DFT results

HfO2 (Pca21), vacancy of O next to interstitial H, charge -3, at a 3-fold site of O, C1 symmetry | PBEsol at r2SCAN's lattice (remark: the structure may be metastable in r2SCAN) | mean distance from H to 2 Hf neighbours (for the defect's H) 1.915 Å
alpha-quartz SiO2 (P3221), Mg on Si's site next to interstitial Li, charge +1, spin 1, about C2 symmetry, nucleus: O with 2 Si at 1.59 to 1.64 Å, 2.52 Å from the atom with the most spin, mean of 2 alike | DD-PBE0 on HSE06 geometries (remark: the ground state is unsure) | isotropic ¹⁷O hyperfine coupling a -1.48 MHz | axial ¹⁷O hyperfine coupling b (A∥ = a + 2b) -3.65 MHz | quadrupole coupling eQVzz/h of ¹⁷O -5.30 MHz | net spin on the atom (in its Voronoi cell) 0.035 electrons